ordered Ga0.5Al0.5N (space group R-3m, #166), under 6 GPa by HSE06@PBE → calculated energy gap 3.83 eV
ZrTiS4 (space group P-4m2), at 2 GPa by GFN1-xTB (tight binding) → calculated energy gap 0.00 eV
Co2 Mn1 (space group P-3m1, #164), uniaxial [1-100] strain of -1% by r2SCAN → calculated energy gap 0.00 eV
orthorhombic BaTiO3 by GW (G₀W₀@PBE) → calculated energy gap 4.02 eV [measured: BaTiO3 (tetragonal, P4mm): band gap = 3.3 eV]
O8 Sc2 Ta1 V1 (space group I-4, #82), under biaxial strain of +1.5% in the (001) plane by PBEsol → calculated energy gap 2.42 eV
Cd1 Te3 Zn2 (space group Cmc2_1, #36) by r2SCAN → calculated energy gap 1.58 eV
ordered Sn0.25Si0.75O2 (space group C2/m, #12) by HSE06 → calculated energy gap 5.42 eV
Mo2 Nb1 S8 W1 (space group Pmm2, #25), uniaxial strain ∥ [010]: -3%, transverse dimensions constant by vdW-DF-C09 → calculated energy gap 0.00 eV
NbWO5 (space group Amm2), +2.4% biaxial strain in the (001) plane by PBE → calculated energy gap 0.00 eV
ordered Mg0.5Zn0.5O (space group R-3m, #166), uniaxial [0001] strain of +1.5% by PBE → calculated energy gap 2.31 eV [measured: Mg0.5Zn0.5O (alloy): band gap = 4.5 eV (film)]
K6 Te4 Zn1 (space group P6_3mc, #186), under biaxial strain of +1% in the (0001) plane by HSE06@PBE → calculated energy gap 2.22 eV
C1 O2 Sn2, atomically thin sheet, ε_biax = +3% in plane by WC → calculated energy gap 0.82 eV
S1 Se1 Sn1, atomically thin sheet by PBE → calculated energy gap 0.84 eV
Al1 Cu2 Pt1 (space group C2/m, #12), uniaxial strain ∥ [100]: +2%, transverse dimensions constant by PBE → calculated energy gap 0.00 eV
Ag1 K1 O1 (space group I4/mmm, #139) by AM05 → calculated energy gap 1.56 eV
PbAl2HfO6 (space group Imm2), -1% biaxial strain in the (010) plane by HSE06@PBE → calculated energy gap 4.52 eV